Simulation summary

With r²SCAN, we obtain for a Cd-on-vanadium substitution in NiS<sub>4</sub>V<sub>2</sub> (P-1, no. 2) (on 1 of 10 sublattice sites) a DOS within ~0.4 eV of E<sub>F</sub> of 0.660 states/eV per atom.
Calculations on Ti12Al4C7P (P-6m2) (far pair) with LDA yield a DOS within ~0.4 eV of E<sub>F</sub> of 0.354 states/eV per atom.